DFT results

hexagonal La2O3 (P-3m1), Co on La's site, charge -1, spin 3/2, about C3v symmetry, nucleus: La with 7 O at 2.33 to 2.81 Å, 3.3 Å from the atom with the most spin, mean of 3 alike / HSE06 (remark: hardly checked against measurements for such a metal; the isotropic part lacks core polarization) / smallest-magnitude principal value of the ¹³⁹La hyperfine tensor -0.13 MHz / intermediate-magnitude principal value of the ¹³⁹La hyperfine tensor -0.28 MHz / ¹³⁹La A-tensor principal component (largest in magnitude) 0.60 MHz